Computed values

One CO2 molecule in amorphous SiC:H with a hydrogen content of 42 at.% (simulation cell Si$_{40}$C$_{44}$H$_{60}$) (at one cell's bottleneck, centred 1.73 Å from the nearest atom of the undisturbed glass, closest contact O to H 2.02 Å) was studied in r²SCAN+rVV10 (remark: the glass is a bond-switching model; for the intact gas, which may also react with the glass), where its jump distance equals 2.5 Å, its maximum displacement of any glass atom between the initial and final states of the hop equals 0.4 Å, its single-hop migration barrier from the shallower site (coarser settings) equals 0.23 eV and its single-jump E$_a$ from the more stable side (coarser settings) equals 0.38 eV. Within r²SCAN+rVV10, one HCl molecule in CH$_2$-bridged OSG (SiCOH) with CH$_2$ at 25% of the bridging sites (modeled as Si$_{32}$C$_{16}$O$_{48}$H$_{32}$) (at one cell's bottleneck, in a ring of 10 Si, 3 C and 7 O atoms, centred 1.3 Å from the nearest atom of the undisturbed glass, closest contact H to O 1.71 Å) (remark: the glass is a bond-switching model; the top is approximate, as no saddle converged) is found to have a jump distance of 4.9 Å, a maximum displacement of any glass atom between the initial and final states of the hop of 0.8 Å, a single-hop migration barrier from the shallower site (coarser settings) of 1.03 eV and a single-jump E$_a$ from the more stable side (coarser settings) of 1.15 eV. Within r²SCAN+rVV10, one Cl2 molecule in amorphous SiO2 (at one cell's bottleneck, in a ring of 9 Si and 9 O atoms, centred 2.13 Å from the nearest atom of the undisturbed glass, closest contact Cl to O 2.70 Å) (remark: a learned potential made the glass) is found to have a jump distance of 3.0 Å, a maximum displacement of any glass atom between the initial and final states of the hop of 0.5 Å, a single-hop migration barrier from the shallower site (coarser settings) of 0.14 eV and a single-jump E$_a$ from the more stable side (coarser settings) of 1.08 eV. Within r²SCAN+rVV10, one triplet O2 molecule in C$_{96}$H$_{54}$ model of a-C:H at 36 at% H (at one cell's bottleneck, in a ring of 17 C atoms, centred 1.63 Å from the nearest atom of the undisturbed glass, closest contact O to H 1.96 Å) (remark: the glass is a bond-switching model; the search can miss sites where the gas takes an electron or reacts; a lower path may be missing) is found to have a jump distance of 4.8 Å, a maximum displacement of any glass atom between the initial and final states of the hop of 0.3 Å, a single-hop migration barrier from the shallower site (coarser settings) of 0.72 eV and a single-jump E$_a$ from the more stable side (coarser settings) of 1.17 eV. Within r²SCAN+rVV10, one NH3 molecule in amorphous sp² network of BN (at one cell's bottleneck, in a ring of 9 B and 9 N atoms, centred 2.48 Å from the nearest atom of the undisturbed glass, closest contact H to N 1.96 Å) (remark: the glass is a bond-switching model; for the intact gas, which may also react with the glass; the barrier is only a lower bound for its path; one of the path's saddles is unconfirmed, so the barrier may be too low; a lower path may be missing) is found to have a jump distance of 4.8 Å, a maximum displacement of any glass atom between the initial and final states of the hop of 0.4 Å, a single-hop migration barrier from the shallower site (coarser settings) of 0.61 eV and a single-jump E$_a$ from the more stable side (coarser settings) of 1.24 eV. One H2 molecule in amorphous carbon-doped silicon oxide (SiCOH) with a methyl/Si molar ratio of one third (represented by Si$_{30}$C$_{10}$O$_{55}$H$_{30}$) (at one cell's bottleneck, centred 2.01 Å from the nearest atom of the undisturbed glass, closest contact H to H 2.19 Å) was studied in r²SCAN+rVV10 (remark: the glass is a bond-switching model), where its jump distance equals 6.2 Å, its maximum displacement of any glass atom between the initial and final states of the hop equals 0.1 Å, its single-hop migration barrier from the shallower site (coarser settings) equals 0.13 eV and its single-jump E$_a$ from the more stable side (coarser settings) equals 0.14 eV. Within r²SCAN+rVV10, one N2 molecule in amorphous HfSiO$_4$ network (at one cell's bottleneck, in a ring of 2 Hf, 6 Si and 8 O atoms, centred 1.5 Å from the nearest atom of the undisturbed glass, closest contact N to O 2.46 Å) (remark: a learned potential made the glass; bonds of the glass change) is found to have a jump distance of 4.5 Å, a maximum displacement of any glass atom between the initial and final states of the hop of 0.2 Å, a single-hop migration barrier from the shallower site (coarser settings) of 0.79 eV and a single-jump E$_a$ from the more stable side (coarser settings) of 0.80 eV. One Ne atom in amorphous Si2N2O (at one cell's bottleneck, in a ring of 5 Si, 4 N and 1 O atoms, centred 1.61 Å from the nearest atom of the undisturbed glass, closest contact Ne to O 2.12 Å) was studied in r²SCAN+rVV10 (remark: a learned potential made the glass), where its jump distance equals 6.3 Å, its maximum displacement of any glass atom between the initial and final states of the hop equals 0.1 Å, its single-hop migration barrier from the shallower site (coarser settings) equals 2.41 eV and its single-jump E$_a$ from the more stable side (coarser settings) equals 2.47 eV. Within r²SCAN+rVV10, one HF molecule in amorphous Si$_{42}$C$_{10}$O$_{64}$ cell representing H-free SiOC with 9 at.% C (at one cell's bottleneck, in a ring of 13 Si, 1 C and 12 O atoms, centred 2.87 Å from the nearest atom of the undisturbed glass, closest contact H to O 2.29 Å) (remark: the glass is a bond-switching model; for the intact gas, which may also react with the glass; a lower path may be missing) is found to have a jump distance of 2.0 Å, a maximum displacement of any glass atom between the initial and final states of the hop of 0.1 Å, a single-hop migration barrier from the shallower site (coarser settings) of 0.08 eV and a single-jump E$_a$ from the more stable side (coarser settings) of 0.28 eV. Within r²SCAN+rVV10, one Kr atom in amorphous AlN (at one cell's bottleneck, in a ring of 6 Al and 6 N atoms, centred 1.61 Å from the nearest atom of the undisturbed glass, closest contact Kr to Al 2.47 Å) (remark: a learned potential made the glass; bonds of the glass change; a lower path may be missing) is found to have a jump distance of 2.5 Å, a maximum displacement of any glass atom between the initial and final states of the hop of 1.6 Å, a single-hop migration barrier from the shallower site (coarser settings) of 1.78 eV and a single-jump E$_a$ from the more stable side (coarser settings) of 2.74 eV. Within r²SCAN+rVV10, one Kr atom in organosilicate glass (SiCOH) with CH3/Si = 2/3 (Si$_{27}$C$_{18}$O$_{45}$H$_{54}$ model) (at one cell's bottleneck, centred 1.54 Å from the nearest atom of the undisturbed glass, closest contact Kr to H 2.74 Å) (remark: the glass is a bond-switching model) is found to have a jump distance of 8.3 Å, a maximum displacement of any glass atom between the initial and final states of the hop of 2.1 Å, a single-hop migration barrier from the shallower site (coarser settings) of 0.83 eV and a single-jump E$_a$ from the more stable side (coarser settings) of 0.91 eV. One Ar atom in amorphous SiO2 with one OH group to six Si (modelled as Si36O75H6) (at one cell's bottleneck, in a ring of 12 Si and 12 O atoms, centred 2.28 Å from the nearest atom of the undisturbed glass, closest contact Ar to O 2.77 Å) was studied in r²SCAN+rVV10 (remark: the glass is a bond-switching model), where its jump distance equals 3.8 Å, its maximum displacement of any glass atom between the initial and final states of the hop equals 1.0 Å, its single-hop migration barrier from the shallower site (coarser settings) equals 0.07 eV and its single-jump E$_a$ from the more stable side (coarser settings) equals 0.66 eV. Within r²SCAN+rVV10, one He atom in amorphous Si$_{46}$N$_{32}$C$_{26}$H$_{28}$ (SiCN:H, [H] = 21 at.%) (at one cell's bottleneck, in a ring of 9 Si, 4 C and 5 N atoms, centred 1.49 Å from the nearest atom of the undisturbed glass, closest contact He to H 1.72 Å) (remark: the glass is a bond-switching model) is found to have a jump distance of 5.3 Å, a maximum displacement of any glass atom between the initial and final states of the hop of 0.1 Å, a single-hop migration barrier from the shallower site (coarser settings) of 0.50 eV and a single-jump E$_a$ from the more stable side (coarser settings) of 0.66 eV.